Calculated properties

* bismuth triselenide, nanosheet: DFT-r2SCAN CBM effective mass 0.13 m0
* CsYHgSe₃ (#63), biaxially strained by -1% in the (001) plane: DFT-r2SCAN CBM effective mass 0.27 m0
* Cd3MgSn2O8 (Pm), +1% biaxial strain in the (100) plane: DFT-PBEsol CBM effective mass 0.17 m0
* NaYGe₂O₆ (#123): revPBE CBM effective mass 0.21 m0
* YSc₄InN₆ (#8), -4.5% [010] uniaxial strain: DFT-r2SCAN CBM effective mass 0.34 m0
* Cs₂SiCl₂F₄ (#139), biaxially strained by +1% in the (110) plane: DFT-PBEsol CBM effective mass 0.50 m0
* MgZnGe₂O₆ (#146): r²SCAN+rVV10 CBM effective mass 0.30 m0
* orthorhombic zinc silicon nitride (#33): mBJ CBM effective mass 0.36 m0
* Cs₅LiS₆ (#38): DFT-PBE CBM effective mass 0.96 m0
* KSrHfBiO₆ (#216), biaxially strained by +0.75% in the (111) plane: DFT-PBE (remark: doubtful) CBM effective mass 0.35 m0
* Ge₃Si₃N₈ (#6), -2% [001] uniaxial strain: DFT-PBE CBM effective mass 0.37 m0
* InAlSb₂ (#156): TASK CBM effective mass 0.12 m0
* copper antimony disulphide (#62): DFT-PBEsol CBM effective mass 0.60 m0
* Li2TaNbO6 (R3): DFT-PBEsol (remark: doubtful) CBM effective mass 3.42 m0
* CaZn2P2 (P-3m1), -1% biaxial strain in the (0001) plane: DFT (LDA) CBM effective mass 0.32 m0
* SnSiO₄ (#4), +0.75% shear deformation between [001] and [010]: optB86b-vdW CBM effective mass 0.57 m0
* Mg3SSe2 (P3m1): GLLB-SC CBM effective mass 0.26 m0
* strontium disulfide (#139): rSCAN CBM effective mass 1.03 m0
* InGaO₃ (#8): DFT-PBEsol CBM effective mass 0.19 m0
* Pb₂HfGeN₄ (#8), under uniaxial strain of +3% in the [100] direction, other dimensions fixed: DFT-PBE CBM effective mass 0.55 m0
* sodium aurate (#12): DFT-PBE CBM effective mass 0.69 m0
* InGa₂Al₃N₆ (#8): DFT-r2SCAN CBM effective mass 0.23 m0
* Ge₃Hf₃N₈ (#6): DFT-PBEsol CBM effective mass 0.44 m0
* monoclinic WO3 (P21/c), +4.5% biaxial strain in the (001) plane: DFT-PBE (remark: doubtful) CBM effective mass 0.43 m0; vs observed: unstrained WO3 (P21/c): electron mass 0.9 m_e (298 K, approximate value)